Sc4PdZn (P4/mmm, tetragonal) / DFT (r2SCAN) / nearest-neighbour bond length d(Sc–Pd) 2.85 Å / nearest-neighbour bond length d(Sc–Zn) 2.90 Å
ordered SrZr0.5Ti0.5O3 (P4mm, tetragonal) / r2SCAN shifted to the HSE06 gap / direct absorption edge (α = 1 μm⁻¹) 4.07 eV / theoretical offset of the absorption onset above the band gap 0.61 eV / direct absorption edge (α = 10 μm⁻¹) 4.96 eV / direct absorption coefficient at 589 nm 0.00 per μm / maximum theoretical PV efficiency for a 0.5-micrometer-thick absorber (direct absorption only) 0.0 %
ZnCoF6 (P-31c, trigonal) / r2SCAN+U / average Bader volume of Zn 8.4 Å³ / average Bader volume of Co 6.2 Å³ / average Bader volume of F 12.3 Å³
SnGeSiO6 (P312) / DFT (r2SCAN) / hole effective mass in the ab plane 13 m0 / m*_h,∥c 1.4 m0
wurtzite ZnSe (P63mc) / GW (G₀W₀@r2SCAN) / theoretical energy band gap 2.78 eV; vs experimental value: band gap 2.83 eV (wurtzite, 300 K, direct)
Y3NiPt2Sn3 (P-62m, hexagonal) / DFT (r2SCAN) / V/N 21.0 Å3/atom
Ba2Ag3ZnAl4 (P-4m2) / DFT (r2SCAN) / PDOS(E_F) of barium 5d orbitals per eV per atom of Ba 0.84 / PDOS(E_F) of silver 4d orbitals per eV per atom of Ag 0.073 / PDOS(E_F) of zinc 3d orbitals per eV per atom of Zn 0.016 / PDOS(E_F) of aluminum 3p orbitals per eV per atom of Al 0.88
Ta5Ru6In (P2/m, monoclinic) / DFT (r2SCAN) / V_zz at the In nucleus -3.61 ×10²¹ V/m² / asymmetry parameter of the electric field gradient at In 0.56 / modulus of the indium nuclear quadrupole coupling e²Qq/h 67.3 MHz / In NQR frequency ν_NQR (highest line) 10.9 MHz
HfV(PO4)3 (R3c, rhombohedral) / DFT (r2SCAN) / hole effective mass in the ab plane 6.6 m0 / m*_h,∥c 5.1 m0
Ti3MnPt12 (P4/mmm) / DFT (r2SCAN) / E_form -0.84 eV per atom
ordered Rb0.5K0.5Au2P (I-4m2, tetragonal) / r2SCAN+rVV10 / density-of-states mass of conduction electrons 1.3 m0 / effective DOS N_c (T = 300 K) 3.8e+19 cm^-3 / energy of the next conduction band above the lowest one 0.31 eV / hole effective mass 0.31 m0 / m_h* (DOS) 1.3 m0 / valence-band effective DOS at 300 K 3.6e+19 cm^-3
MnAl3 (I4/mmm, tetragonal) / DFT (r2SCAN) / Mn 3d PDOS per atom integrated over occupied states 5.9 / normalized first moment of the occupied Mn 3d projected density of states about E_F -2.87 eV / Al 3p PDOS per atom integrated over occupied states 2.3 / normalized first moment of the occupied Al 3p projected density of states about E_F -4.74 eV
Re3IBr8 (Cm, monoclinic) / r2SCAN+rVV10 / hull distance 0.0 meV per atom / atomization energy per atom 3.51 eV per atom / density ρ 5.94 g/cm3 / formation energy with SOC -0.379 eV per atom
CaIr2Ga2 (I4/mmm, tetragonal) / DFT (r2SCAN) / average Bader volume of Ca 13.2 Å³ / average Bader volume of Ir 25.4 Å³ / average Bader volume of Ga 14.0 Å³
Ra2InNbO6 (Fm-3m, cubic) / hybrid DFT (HSE06) / theoretical energy band gap 5.07 eV
Sc2Ru5SnB2 (P4/mbm) / DFT (r2SCAN) / imaginary part of the interband dielectric function at 0.5 eV 76 / imaginary part of the interband dielectric function at 0.75 eV 49 / imaginary part of the interband dielectric function at 1 eV 30 / imaginary part of the interband dielectric function at 1.25 eV 19 / imaginary part of the interband dielectric function at 1.5 eV 14 / imaginary part of the interband dielectric function at 2 eV 11